DFT results

compound  symmetry  system  theory  remark  surface energy referenced to the bulk and molecular H2 [J/m²]
Ge  P43212  (001) surface, 7.1 Å film, hydrogen-capped  PBE  -  0.479
2H-SiC(11-20) surface  P63mc  H-terminated 6.2 Å slab  PBEsol  -  0.015
orthorhombic SiGe(010) surface  Pmm2  H-terminated 21.8 Å slab  rVV10  doubtful: it includes the strain energy of another functional's geometry  0.386
SnSi2Ge3  P3m1  (11-20) surface, 4.1 Å film, hydrogen-capped  PBEsol  -  0.250